Calculated properties

Sc6ON4 (C2/m) by r2SCAN -> B0 172 GPa